First-principles data

According to HSE06, the (100) surface of YAg₃P₂S₈ [C2/c] (S termination above Ag, S and S, from the bulk band edges) has an E_vac − E_CBM of 3.48 eV.
According to r2SCAN+rVV10, the (001) surface of CsSmZnTe₃ [Cmcm] (a half-occupied layer of CsZnTe termination above Te, from the bulk band edges) (remark: 4f levels left out) has an E_vac − E_CBM of 2.95 eV.
According to HSE06, the (010) surface of Ti₃Sn₂O₁₀ [Cmm2] (5 O termination above Ti₆Sn₄O₁₀, from the bulk band edges) has an E_vac − E_CBM of 4.83 eV.
At the r2SCAN level, the (211) surface of γ-Sn₃N₄ (a half-occupied layer of Sn₂N₄ termination above N, from the bulk band edges) shows an E_vac − E_CBM of 5.36 eV.
At the r2SCAN level, the (1110) surface of CdZn4O5 [I-4m2] (ending in CdZn4O5 over CdZn4O5, from the bulk band edges) shows an E_vac − E_CBM of 5.23 eV.
According to HSE06, the (10-1) surface of Cu₂WO₅ [C2/m] (O termination above O, from the bulk band edges) has an E_vac − E_CBM of 4.76 eV.
At the r2SCAN level, the (001) surface of Zn2TiO4 [P4322] (ending in half a plane of Zn over O, from the bulk band edges) shows an E_vac − E_CBM of 3.65 eV.
At the r2SCAN level, the (010) surface of Bi₂Ge₂O₇ [C2/m] (Bi termination above 2 O, from the bulk band edges) shows an E_vac − E_CBM of 3.18 eV.
According to HSE06, the (10-11) surface of huntite-type YAl₃(BO₃)₄ (O termination above O and B, from the bulk band edges) has an E_vac − E_CBM of 1.23 eV.
According to HSE06, the (001) surface of CoSn₂O₅ [Cmcm] (O termination above SnO, from the bulk band edges) has an E_vac − E_CBM of 4.62 eV.
According to HSE06, the (001) surface of Ag2CuPSe4 [I-4] (ending in Ag (out of AgCu) over 2 Se, from the bulk band edges) has an E_vac − E_CBM of 4.06 eV.
According to r2SCAN, the (0001) surface of Y₂(SO₄)₃ [R-3c] (Y termination above 3 O, from the bulk band edges) has an E_vac − E_CBM of 0.92 eV.